First-principles data

ZnHf2C [Cmcm], (001)-oriented surface, film thickness 4.5 Å by DFT-PBEsol → surface energy γ 1.91 J/m²
FePt4 [I4/m], (110) surface, 4.3 Å film by DFT-PBEsol → surface energy γ 2.53 J/m²